DFT results

According to r2SCAN shifted to the HSE06 gap, triclinic magnesium pyrovanadate has an optical absorption edge at 1 μm⁻¹ (direct transitions only) of 4.39 eV, a computed absorption onset relative to the band gap of 0.07 eV, an optical absorption edge at 10 μm⁻¹ (direct transitions only) of 4.50 eV, a 589 nm absorption coefficient due to k-conserving transitions of 0.00 per μm and an ideal solar cell efficiency for a 0.5 μm thick absorber with direct absorption only of 0.0 %.

According to r2SCAN+rVV10, NbTe2 [P-6m2] has a density of states at the Fermi level of 0.43 per eV per atom.

At the r²SCAN level, Ti5PdZn6 [Immm] shows a density of states at the Fermi level of 0.52 per eV per atom.

According to r2SCAN+rVV10, Cs2CrPu2Se6 [#12] has a current spin polarization of 100 %.

At the r²SCAN level, LaCo3 [#166] shows an imaginary part of the interband dielectric function at 0.5 eV of 71, an imaginary part of the interband dielectric function at 0.75 eV of 35, an imaginary part of the interband dielectric function at 1 eV of 25, an imaginary part of the interband dielectric function at 1.25 eV of 19, an imaginary part of the interband dielectric function at 1.5 eV of 20 and an imaginary part of the interband dielectric function at 2 eV of 24.

According to r2SCAN+rVV10, KNa2AgCl4 [Cmcm] has a volume of 24.5 Å3/atom.

According to r²SCAN, La2Ni3RhGe4 [#115] has a formation enthalpy of -0.76 eV per atom.

According to r²SCAN, Sc6MnIn2 [#189] has an imaginary part of the interband dielectric function at 0.5 eV of 34, an imaginary part of the interband dielectric function at 0.75 eV of 32, an imaginary part of the interband dielectric function at 1 eV of 29, an imaginary part of the interband dielectric function at 1.25 eV of 21, an imaginary part of the interband dielectric function at 1.5 eV of 19 and an imaginary part of the interband dielectric function at 2 eV of 12.